We ran r2SCAN meta-GGA on La2PtAg in P21/m and found that its ρ × λ (worst axis) is 23.2 ×10⁻¹⁶ Ω m².
We ran r2SCAN+rVV10 on PtPd3Se8 in R-3m and found that its ρ × λ (worst axis) is 79.8 ×10⁻¹⁶ Ω m².
When AlTaB4 in P6/mmm is calculated with r2SCAN meta-GGA, the ρ × λ (worst axis) is 22.6 ×10⁻¹⁶ Ω m².
We ran r2SCAN meta-GGA on W3Ta2Ti in P4/mmm and found that its ρ × λ (worst axis) is 7.60 ×10⁻¹⁶ Ω m².
We ran r2SCAN meta-GGA on AgPdCa4 in C2/c and found that its ρ × λ (worst axis) is 32.7 ×10⁻¹⁶ Ω m².
We ran r2SCAN meta-GGA on AuPd2Sc2 in C2/c and found that its ρ × λ (worst axis) is 30.3 ×10⁻¹⁶ Ω m².
We ran r2SCAN meta-GGA on ZnAu14Cu in Amm2 and found that its ρ × λ (worst axis) is 14.2 ×10⁻¹⁶ Ω m².
When Zn3Co2Hf3 in P-62m is calculated with r2SCAN meta-GGA, the ρ × λ (worst axis) is 17.2 ×10⁻¹⁶ Ω m².
We ran r2SCAN meta-GGA on ThGd2P3 in Immm and found that its ρ × λ (worst axis) is 31.6 ×10⁻¹⁶ Ω m².
When SnPtNi14 in Amm2 is calculated with r2SCAN meta-GGA, the ρ × λ (worst axis) is 12.1 ×10⁻¹⁶ Ω m² and the spin polarization P of the electric current is 61 %.
When CrCo2Pt3 in Cmmm is calculated with r2SCAN meta-GGA, the ρ × λ (worst axis) is 23.0 ×10⁻¹⁶ Ω m² and the spin polarization P of the electric current is 33 %.
When Pt4Y3Si2 in C2/m is calculated with r2SCAN meta-GGA, the ρ × λ (worst axis) is 27.6 ×10⁻¹⁶ Ω m².
We ran r2SCAN meta-GGA on TiIr3Ga2 in Cmmm and found that its ρ × λ (worst axis) is 158 ×10⁻¹⁶ Ω m² and its spin polarization P of the electric current is 53 %.
We ran r2SCAN meta-GGA on Ti2Pd6Au in C2/m and found that its ρ × λ (worst axis) is 21.4 ×10⁻¹⁶ Ω m².
When Sn4PtPdCa2 in Amm2 is calculated with r2SCAN meta-GGA, the ρ × λ (worst axis) is 20.8 ×10⁻¹⁶ Ω m².
When BaPdP2 in Amm2 is calculated with r2SCAN+rVV10, the ρ × λ (worst axis) is 57.3 ×10⁻¹⁶ Ω m².